Computed values

| formula | symmetry | system | observed | theory | remark | surface energy σ [J/m²] |
|---|---|---|---|---|---|---|
| RbSnP(10-11) slab | P6_3mc | - | - | r²SCAN | may be polar | 0.49 |
| Mg4Co2TiO8(112) slab | I4/mmm | - | - | r²SCAN | - | 1.85 |
| Li2B3C2N(001) slab | Cmcm | - | - | r²SCAN | - | 0.80 |
| SmScSeS2(010) slab | Pna2_1 | - | - | r²SCAN | - | 0.79 |
| YPd4AgHg(010) slab | Cmmm | - | - | r²SCAN | - | 0.65 |
| KNa11BiNb3O16(1-11) slab | P1 | - | - | r²SCAN | - | 0.46 |
| Co5Ir2(111) slab | C2/m | - | - | r²SCAN | - | 2.40 |
| Cs4AsCl3(100) slab | P2_1 | - | - | r2SCAN+rVV10 | - | 0.17 |
| Zn2PdO3(201) slab | P4_2/mmc | - | - | r²SCAN | - | 1.35 |
| CaO(100) slab | I4/m | - | CaO (Fm-3m): mean surface energy = 1.31 J/m² (298 K, surface enthalpy) | r²SCAN | - | 0.39 |
| CuGaSi2As4(110) slab | I-42m | - | - | r²SCAN | may be polar | 0.75 |
| KSc5Ir4Au2(001) slab | P4/mmm | - | - | r²SCAN | - | 0.27 |
| BaSrZr2Nb2Ge2O2(001) slab | P4/nmm | - | - | r²SCAN | - | 0.36 |
| Al2Cr4O9(01-13) slab | P321 | - | - | r²SCAN | may be polar | 2.02 |
| Zr3SbO8(001) slab | P1 | - | - | r²SCAN | - | 1.00 |
| LiNi3Sn2 | Pnnm | (031) surface, no spin | - | r²SCAN | - | 1.10 |
| IrGe4As3 | P1 | (011) surface | - | r2SCAN+rVV10 | may be polar | 1.27 |
| Ni2GaSi3(131) slab | C222_1 | spin polarization neglected | - | r²SCAN | - | 1.51 |
| Dy10TiSi9O34(010) slab | Cm | - | - | r²SCAN | - | 1.41 |
| TaWN(001) slab | P4/nmm | - | - | r2SCAN+rVV10 | - | 1.86 |
| Mg2CdS3(10-13) slab | P-3m1 | - | - | r²SCAN | - | 0.58 |
| PbCdI4(211) slab | I4_1/a | - | - | r2SCAN+rVV10 | - | 0.30 |
| Sr4Sb2Te(100) slab | I-42d | - | - | r2SCAN+rVV10 | may be polar | 0.86 |
| PbSnP4N8(010) slab | Cm | - | - | r2SCAN+rVV10 | - | 1.65 |
| Zn23N16(1-10) slab | P1 | - | - | r²SCAN | - | 1.00 |
| TmCu3I6(10-12) slab | P-31m | - | - | r²SCAN | - | 0.16 |
| SrLaMgTaO6(011) slab | P2_1 | - | - | r²SCAN | - | 1.45 |
| Ti6Ru3ZnAl2(100) slab | I4/mmm | - | - | r²SCAN | - | 1.79 |
| Cs2NH2 | C2 | (111) surface | - | r2SCAN+rVV10 | - | 0.08 |
| TaW2Co2NiB3(010) slab | P2_1/c | spin polarization neglected | - | LDA | - | 4.00 |
| Sc2O3(100) slab | C2/m | - | - | r2SCAN+rVV10 | - | 1.49 |
| Ti4N5(100) slab | P-1 | - | - | r²SCAN | - | 1.41 |